We ran B3LYP-D4/C-PCM on the first intermediate in the aqueous cleavage of the Si-N bond of Si(NH2)3-NHSiH3 (a cluster model of silicon nitride) by NH2OH (by its O) (3 further explicit waters, etchant at 1 mol/L, associative path; at this point: adduct) and found that its length of the Si–N bond to the leaving group is 1.742 Å, its silicon–oxygen distance in the new bond is 1.766 Å and its entering group–reaction centre–leaving group bond angle is 95 °.

When the gas-phase reaction Ta(OMe)5 + H2 → TaH(OMe)4 + MeOH is calculated with transition-state theory on r²SCAN-D4//PBE0-D3(BJ) (remark: not checked against measurements; the saddle lies below the separated products), the log10(k_obs/s⁻¹) under pseudo-first-order conditions, 100 Pa co-reactant, 200 °C is -7.7, the log10(k_obs/s⁻¹) under pseudo-first-order conditions, 100 Pa co-reactant, 300 °C is -5.8 and the log10(k_obs/s⁻¹) under pseudo-first-order conditions, 100 Pa co-reactant, 400 °C is -4.4.

When Ir(111) with adsorbed CH3CNCH is calculated with rev-vdW-DF2 (remark: this method missed its lab check), the formation energy referenced to gas-phase CH4, NH3 and H2 is 3.08 eV.

We ran DFT-r2SCAN on an In atom (bonded to 5 O and 1 H; to 5 O without the defect; 2.04 Å from the defect) at interstitial H (charge -1; as H on metal; nearest metals In at 1.8 Å, In at 2.0 Å, In at 2.9 Å, In at 2.9 Å and In at 3.0 Å) in amorphous In-Zn oxide (In:Zn = 1:1) (remark: not checked against measurements; a learned potential made the glass; usually not the lowest form at this charge; without the cell's charged background, about 0.2 eV higher per unit of positive charge; with the core hole its sign may differ) and found that its initial-state indium 1s core-electron binding energy minus its mean value in the film without defects is 0.21 eV and its ΔEB(In 1s, initial state) with respect to the same site in the defect-free cell is 0.16 eV.

When the reaction N-H* + N-SiH2Cl* → (N)2SiH2* + HCl (later ligand exchange; following N-H* + SiH2Cl2 → N-SiH2Cl* + HCl; the grafted Si is bonded to one NH of the surface) on β-Si3N4(0001) with 6.0 NH2 and 6.0 NH per nm² (1.50 nm² cell) is calculated with rev-vdW-DF2//r²SCAN+rVV10 (remark: not checked against measurements), the reaction energy to separated products at the most favourable site found is 1.15 eV.

We ran HSE06 ΔSCF on r²SCAN+rVV10 geometries on a C atom (bonded to 3 H and O; one of 3 alike) of intact adsorbed Al(OMe)3 on α-cristobalite SiO2(101) surface with 4.9 single silanol groups per nm² (at a coverage of 0.61/nm²) (remark: its lab check passed, but had no case like this) and found that its C 1s core ionization energy (relative to the vacuum level of the surface with no adsorbate, calibrated using one experimental peak) is 291.81 eV.

When a ferroelectric o-phase (Pca21) Hf0.5Zr0.5O2 (001) layer between two grounded Pd (111) contacts (monodomain ordered-alloy ferroelectric 8 cation layers thick, fcc Pd constrained to its in-plane lattice, abrupt interfaces, polarization with respect to Fm-3m fluorite) is calculated with r²SCAN+rVV10 (remark: not checked against measurements), the minimum principal strain of the electrode matched to the film (tensile positive) is -4.9 % and the max. principal electrode strain for lattice matching to the film (tensile > 0) is 5.4 %.

We ran HSE06 at r²SCAN's lattice on the Si_Hf–N_i complex in monoclinic HfO2 in P21/c, No. 14 (charge +1, C1 symmetry, local vibrational mode: the 3rd highest of 4, mainly a stretch of O-Si) (remark: its lab check passed, but had no case like this) and found that its harmonic vibrational wavenumber is 897 1/cm.

When an H on metal at an O vacancy holding one H (charge +1) in a-In–Ga–Zn–O with cation ratio In:Ga:Zn = 2:1:2 is calculated with DFT-r2SCAN (remark: such values missed their lab check, which had only other elements; a learned potential made the glass; some sites include a lasting rearrangement of the glass), the average absolute value of C_Q(²H) across 12 sites is 0.058 MHz, the ²H nuclear quadrupole coupling constant C_Q (absolute value, minimum over 12 sites) is 0.038 MHz, the max. absolute ²H QCC (C_Q, 12 sites) is 0.088 MHz and the spread (1 s.d.) in the absolute value of the nuclear quadrupole coupling constant C_Q of ²H among 12 sites is 0.016 MHz.

When the reaction Si-O + H2 → Si-H + H-O of one molecule with one Si-O bond in glassy Si2N2O (at one 1.64 Å bond picked as typical, with the attacked Si bonded to 1 O and 3 N, and the leaving O to 2 Si at an angle of 157° to the bond, before the molecule comes) is calculated with r²SCAN+rVV10 (remark: a learned potential made the glass), the Bader effective charge of the Si being attacked is 3.13 e and the net Bader charge on the departing O is -1.64 e.

We ran rev-vdW-DF2//r²SCAN+rVV10 on trisilylamine adsorbed on fluorinated wurtzite ZnO(10-10), with 11.9 F per nm² (adsorbed as the whole molecule, 0.75 per square nanometre) (remark: not checked against measurements; the surface is metastable, as it has a lower form; a bond of the surface opens) and found that its Ead (negative values indicate attraction to the surface) is -0.85 eV.

When w-GaN with a 180° domain wall on (21-30) (IDB* inversion domain boundary, kinks every 2½ unit cells, wall step by motion of these kinks) is calculated with DFT-PBEsol (remark: not checked against measurements), the domain wall formation energy (DWE) is 363.6 mJ/m², the ΔE‡ for a one-step displacement of the whole domain wall, per wall area is 200.5 mJ/m² and the polarisation change across the domain wall is 267.6 μC cm⁻².

We ran DFT-r2SCAN on an O atom (bonded to 2 In and 1 Zn; 3.79 Å from the defect) at interstitial H (charge -1; as a hydroxyl; nearest metals Zn at 2.5 Å, Zn at 2.6 Å, In at 2.7 Å, In at 2.8 Å and Zn at 2.9 Å) in a-In–Ga–Zn–O with cation ratio In:Ga:Zn = 1:1:4 (remark: not checked against measurements; a learned potential made the glass; it may ionize in a larger cell; metals trap two of the electrons, and in HSE06 such forms are almost never as stable as charge +1; without the cell's charged background, about 0.2 eV higher per unit of positive charge; with the core hole its sign may differ) and found that its initial-state oxygen 1s core-electron binding energy minus its mean value in the film without defects is -0.13 eV and its ΔEB(O 1s, initial state) with respect to the same site in the defect-free cell is 0.30 eV.

We ran r²SCAN+rVV10 with HSE06 band edges on H_i in 2H-MoS2 in P63/mmc, No. 194 (remark: a charge may not be stable; not checked against measurements) and found that its (1+/0) defect level above the top of the valence band is 0.99 eV, its (1+/0) defect level below the bottom of the conduction band is 0.49 eV, its (0/1-) defect level above the top of the valence band is 1.16 eV and its (0/1-) defect level below the bottom of the conduction band is 0.32 eV.

When the gas-phase reaction ZnH(tBu) → ZnH + tBu is calculated with PBE0-D3(BJ), the Zn-C bond distance to the departing ligand in the reactant complex is 1.963 Å, the cumulative Wiberg-Mayer bond order of the leaving ligand to the remaining fragment is 0.47, the relaxed force constant of the bond that breaks is 202 N/m, the QTAIM charge of the leaving ligand in the reactant is -0.38 e and the bond snapping energy (electronic, unrelaxed fragments) is 284 kJ/mol.

When polar orthorhombic (Pca21) Hf0.5Zr0.5O2 with Mg on 3.12% of the cation sites and compensating vacancies on 1.56% of the O sites ((001) film at -3% biaxial strain, one quasi-random Zr16Hf15MgO63 cell, uniform polarization reversal through the tetragonal structure) is calculated with r²SCAN+rVV10, the transition-state cell volume normalized per cation site is 32.08 Å³ and the computed Eg (at the transition state) is 4.42 eV.

When wurtzite AlN with 16.7% Mg and 16.7% Hf on the cation sublattice (single-domain (0001) epitaxial film, +2% biaxial strain, alloy modeled by one Al32Mg8Hf8N48 SQS) is calculated with DFT (LDA) (remark: not checked against measurements), the elastic stiffness C11 is 290 GPa, the elastic stiffness C12 is 133 GPa, the elastic stiffness C13 is 128 GPa, the elastic stiffness C33 is 160 GPa and the elastic stiffness C44 is 110 GPa.

We ran B2GP-PLYP-D3(BJ)//ωB97X-D3(BJ) on the gas-phase dissociative electron attachment e⁻ + IMe → C4H5N2 (SMILES C[N+]1=[C-][N]C=C1) + CH3⁻ (parent molecule: 1,3-dimethylimidazol-2-ylidene) (remark: not checked against measurements) and found that its 0 K thermochemical threshold energy is 3.20 eV.

We ran DFT-r2SCAN on Si_i in CuAu-ordered GaAlAs2 in P-4m2, No. 115 (chemically ordered alloy) and found that its closest silicon–gallium distance, charge state +2 is 2.64 Å and its closest silicon–arsenic distance, charge state 0 is 2.39 Å.

When w-Al0.833Sc0.083Y0.083N with a 180° domain wall on (11-20) (inversion domain boundary of armchair type, one random atomic arrangement on 240 sites, no configurational averaging) is calculated with PBEsol on r²SCAN+rVV10 geometries (remark: not checked against measurements), the domain wall formation energy (DWE) is 236 mJ/m² and the mean DW migration barrier, planar wall, per step is 212 mJ/m².

When an O atom (bonded to 4 In; 3.48 Å from the defect) at an O vacancy holding one H (charge +1; as H on metal; the missing O was bonded to 4 In; nearest metals In at 2.0 Å, In at 2.1 Å, In at 2.4 Å, In at 2.4 Å and In at 3.7 Å) in amorphous In2O3 is calculated with DFT-r2SCAN (remark: not checked against measurements; a learned potential made the glass; without the cell's charged background, about 0.2 eV higher per unit of positive charge; with the core hole its sign may differ), the initial-state oxygen 1s core-electron binding energy minus its mean value in the film without defects is 0.23 eV and the ΔEB(O 1s, initial state) with respect to the same site in the defect-free cell is 0.11 eV.

We ran ωB97M-V//ωB97X-D3(BJ) on the gas-phase dissociation WO(NMe2)⁻ → WO + NMe2⁻ (remark: not checked against measurements; a ground state's spin is unsure) and found that its dissociation energy at 0 K is 4.20 eV.

When Mo(110) with adsorbed CHCCHCHCHO is calculated with rev-vdW-DF2 (remark: this method missed its lab check), the adsorption energy, with more negative values meaning stronger binding is -6.22 eV and the formation energy referenced to gas-phase CH4, H2O and H2 is 2.89 eV.

When a random distribution of interstitial nitrogen in TiSi2 in Fddd, No. 70 (11.9 for every 100 atomic sites of the perfect crystal) is calculated with r²SCAN on PBEsol geometries (remark: a cell changed shape, which a film might not allow), the g(EF), electronic density of states per atom at the Fermi level is 0.39 states/(eV atom).